[ωB97X-D3(BJ)] intermediate in the gas-phase ligand-exchange reaction CoCl2 + SiH2Cl2 → CoHCl + SiHCl3, quartet, with both the old and the new bonds, off the path: entropy change from the isolated reactants at 298 K and 1 bar = -142.1 J/(mol K), additional inter-reactant Co–Si bond distance = 2.53 Å, MBO(Co–Si) for the additional bond between reactants 1 and 2 = 0.29, additional inter-reactant Co–Cl bond distance = 2.40 Å, MBO(Co–Cl) for the additional bond between reactants 1 and 2 = 0.47, Hirshfeld fragment charge (first reactant) = 0.01 e
[ωB97X-D3(BJ) (ωB97X-V for some structures)] reactant-complex minimum on the gas-phase potential energy surface for the silylation ReCl5 + SiH4 → Re(SiH3)Cl4 + HCl, triplet: entropy change from the isolated reactants at 298 K and 1 bar = -122.5 J/(mol K)
[ωB97X-D3(BJ)] the reactant complex of the gas-phase protolysis W(NH2)3Cl3 + NH3 → W(NH2)4Cl2 + HCl, singlet: entropy change from the isolated reactants at 298 K and 1 bar = -147.4 J/(mol K), Hirshfeld fragment charge (first reactant) = -0.23 e
[ωB97X-D3(BJ)] the reactant complex of the gas-phase protolysis NbBr5 + H2O2 → Nb(OOH)Br4 + HBr, singlet: entropy change from the isolated reactants at 298 K and 1 bar = -154.1 J/(mol K), Hirshfeld fragment charge (first reactant) = -0.10 e
[ωB97X-D3(BJ)] the reactant complex of the gas-phase protolysis In(OH)2Cl + H2O → In(OH)3 + HCl, singlet: entropy change from the isolated reactants at 298 K and 1 bar = -127.8 J/(mol K), Hirshfeld fragment charge (first reactant) = -0.20 e
[ωB97X-D3(BJ)] reactant complex of the gas-phase oxidative addition Rh(MeCp) + SiHCl3 → RhH(SiCl3)(MeCp), triplet: entropy change from the isolated reactants at 298 K and 1 bar = -163.0 J/(mol K), Rh–Cl bond length for the shorter additional bond between the two reactants = 2.51 Å, Rh-Cl Mayer bond index for the shorter of the additional bonds between the reactant fragments = 0.37, rhodium–chlorine interatomic distance (longer additional reactant–reactant bond) = 2.64 Å, Mayer BO (Rh-Cl, longer additional reactant–reactant bond) = 0.30, Hirshfeld fragment charge (first reactant) = 0.10 e
[ωB97X-D3(BJ)] reactant-side complex (gas-phase oxidative addition, Rh(CH2CHCH2)(CO) + SiHCl3 → RhH(CH2CHCH2)(SiCl3)(CO)), singlet: entropy change from the isolated reactants at 298 K and 1 bar = -178.4 J/(mol K), additional inter-reactant Rh–Cl bond distance = 2.34 Å, MBO(Rh–Cl) for the additional bond between reactants 1 and 2 = 0.75, Hirshfeld fragment charge (first reactant) = 0.35 e
[ωB97X-D3(BJ)] pre-reaction complex of the gas-phase ligand exchange InF3 + SiCl(CH3)3 → InClF2 + SiF(CH3)3, singlet: entropy change from the isolated reactants at 298 K and 1 bar = -145.4 J/(mol K), Hirshfeld fragment charge (first reactant) = -0.30 e
[ωB97X-D3(BJ)] intermediate of the gas-phase protolysis Ru(dmpd)2 + HI → Ru(dmpd)I + Hdmpd, singlet, whose only reacting bonds are the old Ru-C and the new H-C; Hdmpd: 2,4-dimethyl-1,3-pentadiene, dmpd: 2,4-dimethylpentadienyl: entropy change from the isolated reactants at 298 K and 1 bar = -142.4 J/(mol K), additional inter-reactant Ru–H bond distance = 1.88 Å, MBO(Ru–H) for the additional bond between reactants 1 and 2 = 0.23, Hirshfeld fragment charge (first reactant) = 0.60 e
[ωB97X-D3(BJ)] product complex of the gas-phase ligand exchange Co(tmeda)Cl2 + Zn(C2H5)2 → Co(tmeda)(C2H5)Cl + Zn(C2H5)Cl, quartet; tmeda: tetramethylethylenediamine: entropy change from the isolated reactants at 298 K and 1 bar = -189.0 J/(mol K), additional inter-reactant Cl–Zn bond distance = 2.44 Å, MBO(Cl–Zn) for the additional bond between reactants 1 and 2 = 0.41, Hirshfeld fragment charge (first reactant) = 0.08 e, integrated spin density on the atoms of reactant 1 = 2.84
[ωB97X-D3(BJ)] pre-reaction complex of the gas-phase ligand exchange SiHCl(CH3)2 + Al(CH3)3 → SiH(CH3)3 + Al(CH3)2Cl, singlet: entropy change from the isolated reactants at 298 K and 1 bar = -160.8 J/(mol K), Hirshfeld fragment charge (first reactant) = 0.24 e
[ωB97X-D3(BJ)] product-side complex on the gas-phase ligand-exchange pathway from RhH2Cl + BH3 to RhH3 + BH2Cl, singlet: entropy change from the isolated reactants at 298 K and 1 bar = -145.5 J/(mol K), additional inter-reactant Rh–B bond distance = 2.02 Å, MBO(Rh–B) for the additional bond between reactants 1 and 2 = 0.73, additional inter-reactant Rh–H bond distance = 1.93 Å, MBO(Rh–H) for the additional bond between reactants 1 and 2 = 0.22, Hirshfeld fragment charge (first reactant) = 0.07 e
[ωB97X-D3(BJ)] product-side complex on the gas-phase silylation pathway from HfI4 + SiHCl3 to Hf(SiCl3)I3 + HI, singlet: entropy change from the isolated reactants at 298 K and 1 bar = -146.7 J/(mol K), additional inter-reactant Hf–Cl bond distance = 2.72 Å, MBO(Hf–Cl) for the additional bond between reactants 1 and 2 = 0.41, Hirshfeld fragment charge (first reactant) = 0.03 e
[ωB97X-D3(BJ)] the reactant complex of the gas-phase ligand exchange YCl3 + Zn(C2H5)2 → Y(C2H5)Cl2 + Zn(C2H5)Cl, singlet: entropy change from the isolated reactants at 298 K and 1 bar = -178.6 J/(mol K), additional inter-reactant Y–C bond distance = 2.82 Å, MBO(Y–C) for the additional bond between reactants 1 and 2 = 0.15, additional inter-reactant Cl–Zn bond distance = 2.74 Å, MBO(Cl–Zn) for the additional bond between reactants 1 and 2 = 0.19, Hirshfeld fragment charge (first reactant) = -0.18 e
[ωB97X-D3(BJ)] product-side complex on the gas-phase ligand-exchange pathway from AlHF2 + SiH4 to AlH2F + SiH3F, singlet: entropy change from the isolated reactants at 298 K and 1 bar = -130.4 J/(mol K), Hirshfeld fragment charge (first reactant) = -0.12 e